- cesium sodium cerium chloride (CsNa2CeCl6) (R3): HSE06 highest spin moment of any atom 0.985 μ_B
- La2Y2TeSe3At4 (Cm): HSE06+D3(BJ) reciprocal of the direction-averaged inverse hole effective mass 0.457 mₑ, E_mix (ref. La4TeSe3At4 and Y4TeSe3At4, both Cm) 10.23 meV/atom
- Ag2CdPbTe4 (I-42m): HSEsol bulk modulus K 44 GPa
- FeB-type TiSi (Pnma), +3.38% shear, axes [100] and [010]: r2SCAN DOS near E_F (about ±0.2 eV) 0.278 states/eV per atom, energy difference ΔE with respect to the unstrained lattice 8.102 meV/atom, tangential stress 5.193 GPa
- TaSi3C4 (P3m1): r2SCAN DOS near E_F (about ±0.2 eV) 0.289 states/eV per atom
- titanium rhodium germanide (TiRhGe) (P63/mmc): HSE06 bulk modulus K 197 GPa
- Cu2GaPSe4 (I-42m): r2SCAN DOS near E_F (about ±0.2 eV) 0.195 states/eV per atom
- stannite Cu2ZnGeTe4, uniaxial strain ε = -1.5% along [110]: r2SCAN mean transverse strain ε_trans 0.427 %